Computed values

1. Zr2Pt2GaSb (space group I-42d): r2SCAN lattice parameter a 6.292 Å, c-axis lattice parameter 12.56 Å, density 10.20 g/cm3, ⟨dNN⟩ 2.684 Å
2. KAgF6 (space group R-3m): r2SCAN lowest optical-branch frequency at the BZ center (negative for an imaginary mode) -49.51 1/cm, average electronic part of the relative permittivity 2.749, long-wavelength index of refraction (isotropic average) 1.658